First-principles data

According to PBEsol, Co2Ge (space group Pnma) has a V/N of 11 A^3/atom.
According to PBEsol, V₄Mn₃Mo (space group No. 229) has a V/N of 12 A^3/atom.
At the PET-OMat-S (machine-learned potential) level, InGa₂AlAs₄ (space group No. 5) shows a V/N of 25 A^3/atom.
According to PBEsol, La₃Ni₂N₃SbP (space group No. 63) has a V/N of 17 A^3/atom.
According to PET-MAD-S 1.6+D3(BJ) (machine-learned potential), CuHg₂BSe₄ (space group No. 5) has a V/N of 22 A^3/atom.
According to PET-OMAD-S (machine-learned potential), Li₃PSe₄ (space group No. 121) has a V/N of 22 A^3/atom.
According to r2SCAN, Rb₂NaRuF₆ (space group No. 225) has a V/N of 15 A^3/atom.
According to PBEsol, Ca₃NiCu (space group No. 11) has a V/N of 24 A^3/atom.